At the DD-r2SCAN level, Os replacing In (OsIn) in bixbyite indium oxide (In site with 6 O ligands, mean bond length 2.19 Å, net spin moment 2 μB when the charge is +3 and 3 μB when it is +2, metastable geometry at charge +2) (remark: such values missed their lab check) shows an emission width at 0 K (electron capture at charge +3) of 0.54 eV.
According to DD-r2SCAN, the La–C complex (LaHf–CO) in monoclinic hafnium oxide (O site with 3 Hf ligands, mean bond length 2.08 Å, net spin moment 1 μB when the charge is +2 and 2 μB when it is +1, metastable geometry at charge +1) (remark: it has rearranged away from the named sites; one charge is never the lowest (negative U); such values missed their lab check) has an emission width at 0 K (electron capture at charge +2) of 0.50 eV.
At the HSE06 level, interstitial C in monoclinic ZrO2 in P21/c (net spin 0 μB at charge +4 and 1 μB at charge +3, in a metastable form at charge +3) (remark: one charge is never the lowest (negative U); the host also self-traps holes; such values missed their lab check) shows an emission width at 0 K (hole capture at charge +3) of 0.78 eV.
At the r²SCAN level, B on C's site next to a vacancy of Si in 4H-SiC in P63mc (on the hexagonal site of Si and the quasi-cubic site of C, net spin 1 μB at charge +2 and 0 μB at charge +1, in a metastable form at charge +1) (remark: it has rearranged away from the named sites; a lower state was found; one charge is never the lowest (negative U); the same atoms are lower as another defect; such values missed their lab check) shows an emission width at 0 K (electron capture at charge +2) of 0.34 eV and an emission width at 0 K (hole capture at charge +1) of 0.32 eV.
According to HISS, Zn on Si's site next to interstitial Si in diamond cubic Si in Fd-3m (net spin 1 μB at charge +1 and 0 μB at charge 0) (remark: it has rearranged away from the named sites; such values missed their lab check) has an emission width at 0 K (electron capture at charge +1) of 0.04 eV and an emission width at 0 K (hole capture at charge 0) of 0.05 eV.
At the r²SCAN level, Pd replacing Al (PdAl) in wurtzite aluminum nitride in #186 (total spin moment of 3 μB in the 0 charge state and 2 μB in the -1 charge state) (remark: such values missed their lab check) shows an emission width at 0 K (electron capture at charge 0) of 0.47 eV and an emission width at 0 K (hole capture at charge -1) of 0.46 eV.
At the HSE06 level, a Si vacancy (VSi) in zircon (ZrSiO4) (spin magnetic moments of 1 and 0 μB in charge states -1 and -2, respectively, metastable in charge state -1) (remark: one charge is never the lowest (negative U); such values missed their lab check) shows an emission width at 0 K (electron capture at charge -1) of 0.53 eV and an emission width at 0 K (hole capture at charge -2) of 0.56 eV.
According to DD-r2SCAN, a Ta interstitial (Ta_i) in α-gallium nitride (spin magnetic moments of 1 and 0 μB in charge states +4 and +3, respectively, metastable in charge state +4) (remark: the same atoms are lower as another defect; an unsure charge correction; such values missed their lab check) has an emission width at 0 K (electron capture at charge +4) of 0.42 eV.